First-principles data

## ordered W0.5Mo0.5N2H2 in P-6m2
r2SCAN+rVV10 results
density: 7.05 g/cm^3
decomposition energy (negative if stable): 0 meV/atom
E_coh per atom: 4.86 eV atom⁻¹